Within r2SCAN, a Co_i center in monoclinic HfO2 [P21/c] (net spin 2 μB at charge +1 and 1 μB at charge 0, in a metastable form at charge +1) (remark: such values missed their lab check) is found to have an E(q = +1, R_eq of q = 0) − E(q = +1, R_eq of q = +1) of 1.10 eV, a Huang–Rhys factor for lattice relaxation after the charge-state change 0 → +1, evaluated in charge state +1 of 47, an effective phonon energy ħΩ in charge state +1, along the +1/0 configuration coordinate of 19 meV, an E(q = 0, R_eq of q = +1) − E(q = 0, R_eq of q = 0) of 1.26 eV, a Huang–Rhys factor for lattice relaxation after the charge-state change +1 → 0, evaluated in charge state 0 of 43 and an effective phonon energy ħΩ in charge state 0, along the +1/0 configuration coordinate of 25 meV.